Computed values

We ran hybrid DFT (HSE06) on LaPdZnGa2 (space group F222) and found that its density of states within about 0.4 eV of the Fermi level is 0.497 states/eV per atom.
We ran PET-MAD-S 1.6 (machine-learned potential) on Mg2SeTe (space group P3m1) (strained +6.75% in shear between [0001] and [1-100]) and found that its mean lattice thermal conductivity at 300 K is 11.26 W/(m K), its lattice thermal conductivity across the c axis at 300 K is 11.80 W/(m K), its lattice thermal conductivity along the c axis at 300 K is 10.18 W/(m K) and its mean lattice thermal conductivity at 300 K with a single isotope of each element is 11.92 W/(m K).
When Mg3ZnGa2Al3 (space group P-62m) is calculated with DFT (r2SCAN), the resistivity from phonons at 300 K (in the basal plane) is 15.67 μΩ cm, the resistivity from phonons at 300 K (along c) is 9.163 μΩ cm, the electron-phonon coupling constant λ is 0.378 and the electrons' mean free path at 300 K is 12.24 nm.
We ran PET-MAD-S 1.6 (machine-learned potential) on Ga2Al2AsSb3 (space group P3m1) (-2% biaxial strain in the (11-20) plane) (remark: without LO-TO splitting) and found that its highest zone-center phonon is 345 cm⁻¹.
We ran rVV10 on TiMo3S6Te2 (space group P3m1) (under biaxial strain of +3% in the (0001) plane) and found that its lowest optical phonon at the zone centre (negative if imaginary) is 14.39 cm⁻¹.
When Te4As3PI4 (space group P3m1) is calculated with rVV10, the hole mass (harmonic mean over directions) is 0.390 m_e, the shear modulus (Hill average) is 16.13 GPa, the Young's modulus (Hill average) is 40.77 GPa, the elastic constant C11 is 65.85 GPa, the elastic constant C12 is 18.74 GPa and the elastic constant C13 is 16.31 GPa.
When NbWSiC3 (space group P3m1) (under biaxial strain of +0.8% in the (10-10) plane) is calculated with PET-OMat-S (machine-learned potential), the volume is 12.7 Å³ per atom.
We ran DFT (r2SCAN) on BeZn3S2Se2 (space group Cmm2) (under biaxial strain of +0.5% in the (001) plane) and found that its volume is 19.8 Å³ per atom.
We ran DFT (r2SCAN) on Cd2ZrO4 (space group Pbam) and found that its lowest optical phonon at the zone centre (negative if imaginary) is 65.22 cm⁻¹, its mean electronic relative permittivity is 4.790 and its long-wavelength refractive index (mean over directions) is 2.189.
When Ca2PdAu (space group Amm2) is calculated with rSCAN, the volume is 24.4 Å³ per atom.
When Ca2ThTe4 (space group Cmmm) is calculated with SevenNet-0 (machine-learned potential), the formation energy is -1.48 eV per atom.
When YCd2SbO6 (space group R3) is calculated with r2SCAN+D3(BJ), the static dielectric constant is 15.1.